Formula & Symmetry & Functional & Result \\
\hline
In$_3$AlO$_6$ & R3 & HSE06 & computed smallest direct gap 3.56 eV; computed SOC-corrected band gap 3.45 eV; D$_{calc}$ 6.77 g/cm^3; energy above the convex hull of competing phases 67 meV per atom \\
Y3BO6 & Pnma & HSE06 & computed smallest direct gap 6.41 eV; D$_{calc}$ 4.76 g/cm^3; energy above the convex hull of competing phases 94 meV per atom \\
α-Bi$_2$O$_2$(SeO$_3$) & Aem2 & HSE06 & computed smallest direct gap 4.06 eV; computed SOC-corrected band gap 3.70 eV \\
NbReO$_6$ & R3m & HSEsol & computed smallest direct gap 2.84 eV; computed SOC-corrected band gap 2.71 eV; D$_{calc}$ 5.62 g/cm^3; energy above the convex hull of competing phases 2 meV per atom \\